Computed values

Calculations on Al3Au5 (Cmmm) with TM (remark: doubtful: it includes the strain energy of another functional's geometry) yield a formation energy of -0.2 eV per atom.

Calculations on Al4Cu2Co (R-3m) with AM05 (remark: doubtful: it includes the strain energy of another functional's geometry) yield a formation energy of -0.1 eV per atom.

With DFT (PBEsol), we obtain for IrLi2CuH6 (P-3m1) a formation energy of -0.3 eV per atom.

With DFT (PBEsol), we obtain for Hf3Si (Cmcm) a formation energy of -0.3 eV per atom.

Calculations on PtTi3Si4 (Pm) with WC (remark: doubtful: it includes the strain energy of another functional's geometry) yield a formation energy of -0.6 eV per atom.

With DFT (r2SCAN), we obtain for Nb2Zr2Ge3 (C2/m) a formation energy of -0.5 eV per atom.

Calculations on Mn2P (I4/mcm) with SCAN+rVV10 yield a formation energy of -0.1 eV per atom.

With DFT (r2SCAN), we obtain for InGa6Sb7 (R3m) a formation energy of -0.2 eV per atom.

With DFT-LDA, we obtain for Sb8SeS5Te6 (Pm) (remark: doubtful: it includes the strain energy of another functional's geometry) a formation energy of -0.2 eV per atom.

With DFT-LDA, we obtain for OsTaTi2 (P4/mmm) (remark: doubtful: it includes the strain energy of another functional's geometry) a formation energy of -0.3 eV per atom.

With SevenNet-l3i5 (machine-learned potential), we obtain for Mo4Mn5CrNi2 (C2/m) a formation energy of 0.0 eV per atom.

With SevenNet-l3i5 (machine-learned potential), we obtain for CoLaGe (I41md) a formation energy of -0.6 eV per atom.

Calculations on Co7K4O16 (P21) with DFT (PBEsol) yield a formation energy of -1.1 eV per atom.

With SCAN+rVV10, we obtain for Pb2MgCaP4 (Ama2) (remark: doubtful: it includes the strain energy of another functional's geometry) a formation energy of -0.2 eV per atom.

With DFT (PBEsol), we obtain for Ni2RhMo (P4/mmm) a formation energy of 0.0 eV per atom.

With DFT (r2SCAN), we obtain for Re4Fe2PtPd3 (P4mm) (remark: doubtful: it includes the strain energy of another functional's geometry) a formation energy of 0.3 eV per atom.